First-principles data

With DFT-LDA, we obtain for a neutral Al vacancy (next to 8 Al and 3 Ni) in Ni2Al5 [P63/mmc] (28-atom cell, Al-rich) (remark: doubtful: it includes the strain energy of another functional's geometry) a formation energy of 1.01 eV. With DFT (PBE), we obtain for Hg(Se) (q = 0) in ordered HgSe₀.₅S₀.₅ [P-4m2] (supercell size: 32 atoms, reference: pure elements) (remark: doubtful: it includes the strain energy of another functional's geometry) a formation energy of 1.36 eV. With r2SCAN meta-GGA, we obtain for V(Sn) (q = 0) in PtSn₄ [C2/c] (30-atom supercell, Sn-rich conditions) a formation energy of 0.79 eV. Calculations on a neutral Si vacancy (site 2 of 2) in MgZnSi2N4 [Pc] (32-atom cell, from the pure elements) with r2SCAN+D3(BJ) (remark: doubtful: it includes the strain energy of another functional's geometry) yield a formation energy of 11.47 eV. With DFT-LDA, we obtain for Teᵢ (q = 0) in 2H-MoTe₂ (24-atom supercell, Te-rich conditions) (remark: doubtful: it includes the strain energy of another functional's geometry) a formation energy of 2.67 eV. With DFT (PBEsol), we obtain for V(Ag) (q = 0) in Au₃Ag [C2/m] (36-atom supercell, Au-rich conditions) a formation energy of 0.69 eV. Calculations on a neutral C-on-N antisite in Ti3CN2 [P-3m1] (24-atom cell, from the pure elements) with MACE-MPA-0 (machine-learned potential) yield a formation energy of 1.70 eV. Calculations on V(Si) (q = 0) (next to 5 Si and 5 Ti) in Ti₃MoSi₈ [C222] (supercell size: 36 atoms, reference: pure elements) with DFT (PBE) (remark: doubtful: it includes the strain energy of another functional's geometry) yield a formation energy of 2.22 eV. Calculations on Biᵢ (q = 0) in BiSbSeTe₂ [Cm] (supercell size: 30 atoms, reference: pure elements) with MACE-MPA-0+D3(BJ) (machine-learned potential) yield a formation energy of 0.97 eV. With PET-MAD-S 1.6+D3(BJ) (machine-learned potential), we obtain for a neutral In vacancy (site 1 of 3) in In3GaSe4 [P3m1] (32-atom cell, from the pure elements) a formation energy of 2.77 eV. Calculations on Ge(Si) (q = 0) (next to 3 Ge, 2 Si and 5 W) in ordered WGe₀.₅Si₁.₅ [Amm2] (supercell size: 36 atoms, reference: pure elements) with DFT (PBE) yield a formation energy of 0.69 eV. With SCAN, we obtain for V(Te) (q = 0) (site 6 of 6) in a sheet of BiSb₃Te₆ (supercell size: 20 atoms, reference: pure elements) (remark: doubtful: it includes the strain energy of another functional's geometry) a formation energy of 1.32 eV. With r2SCAN meta-GGA, we obtain for V(In) (q = 0) (site 1 of 3) in ordered In₀.₅Ga₀.₅As [P3m1] (supercell size: 48 atoms, reference: pure elements) (remark: doubtful) a formation energy of 3.17 eV. Calculations on Sc(In) (q = 0) in ScInO₃ [R32] (supercell size: 40 atoms, reference: pure elements) with DFT-LDA (remark: doubtful: it includes the strain energy of another functional's geometry) yield a formation energy of -5.26 eV. Calculations on Hg(Zn) (q = 0) (site 1 of 2) in ordered Hg₀.₂₅Zn₀.₇₅S [P-4m2] ((001) biaxial strain ε = +1.2% (indexed on the ordered crystal's axes), 32 atoms per cell, elemental reference states) with PBEsol+D3(BJ) (remark: doubtful: it includes the strain energy of another functional's geometry) yield a formation energy of 1.24 eV. Calculations on Cu(Ag) (q = 0) in AgCuAl₃ [P3m1] (supercell size: 30 atoms, reference: pure elements) with DFT (PBEsol) yield a formation energy of -0.42 eV. Calculations on N(C) (q = 0) in TaNbCN [P3m1] (supercell size: 36 atoms, reference: pure elements) with DFT (PBE) yield a formation energy of -1.88 eV. Calculations on Al(In) (q = 0) (7-fold site) in ordered InGa₀.₅Al₀.₅O₃ [Cm] (supercell size: 30 atoms, reference: pure elements) with PBE+D4 (remark: doubtful: it includes the strain energy of another functional's geometry) yield a formation energy of -3.45 eV. With SevenNet-l3i5 (machine-learned potential), we obtain for Oᵢ (q = 0) in epsilon-Ti₂N (24-atom supercell, N-rich conditions) a formation energy of -4.05 eV. Calculations on V(Te) (q = 0) (3-fold site) in rhombohedral Sb₂Te₃ [R-3m] (Te-rich chemical potentials, 35 atoms per supercell, biaxial ε_∥ = +3% in (0001)) with PBE+D3(BJ) yield a formation energy of 1.73 eV. Calculations on a neutral N vacancy in Ti4Al2CN [P-3m1] (32-atom cell, from the pure elements) with DFT (PBE) yield a formation energy of 4.60 eV. With PET-OMAD-S+D3(BJ) (machine-learned potential), we obtain for Liᵢ (q = 0) in ordered In₀.₅Ga₀.₅AlSe₃ [R3] (supercell size: 30 atoms, reference: pure elements) a formation energy of -1.67 eV. Calculations on V(Se) (q = 0) (next to 6 Sb) in GeSb₂Se₄ [R3m] (supercell size: 28 atoms, reference: pure elements) with r2SCAN+rVV10 (remark: doubtful: it includes the strain energy of another functional's geometry) yield a formation energy of 1.87 eV. Calculations on V(Sb) (q = 0) in ordered In₀.₅Ga₀.₅As₀.₅Sb₀.₅ [R3m] (supercell size: 28 atoms, reference: pure elements) with DFT (PBE) yield a formation energy of 2.80 eV. Calculations on Fᵢ (q = 0) in Zr₃Si₃N₈ [R3] (supercell size: 28 atoms, reference: pure elements) with SevenNet-l3i5 (machine-learned potential) yield a formation energy of -2.00 eV. Calculations on V(Al) (q = 0) (next to 8 Al and 4 Ta) in TiTaAl₆ [P4/mmm] (supercell size: 32 atoms, reference: pure elements) with DFT-LDA (remark: doubtful: it includes the strain energy of another functional's geometry) yield a formation energy of 2.59 eV. With PET-OMat-S (machine-learned potential), we obtain for V(In) (q = 0) (site 1 of 7) in ordered In₀.₈₇₅Ga₀.₁₂₅N [P3m1] (supercell size: 48 atoms, reference: pure elements) a formation energy of 5.80 eV. With DFT (PBEsol), we obtain for a neutral In-on-As antisite (site 3 of 3) in In2PAs [P1] (24-atom cell, from the pure elements) (remark: doubtful) a formation energy of 1.82 eV. With r2SCAN meta-GGA, we obtain for a neutral O interstitial in LaYTa2O8 [P2] (24-atom cell, from the pure elements) (remark: doubtful: it includes the strain energy of another functional's geometry) a formation energy of 1.11 eV. Calculations on V(Ti) (q = 0) in B27 TiSi (32-atom supercell, Si-rich conditions) with PET-MAD-S 1.6 (machine-learned potential) yield a formation energy of 1.54 eV. With DFT (PBEsol), we obtain for a neutral O interstitial in Fe [Fm-3m] (27-atom cell, from the pure elements) (remark: doubtful: the cells may be in different spin or electronic states, so their differences needn't come from the stated change) a formation energy of -0.74 eV. Calculations on V(H) (q = 0) in inverse perovskite LiBaH₃ (supercell size: 40 atoms, reference: pure elements) with DFT (PBEsol) yield a formation energy of 1.28 eV.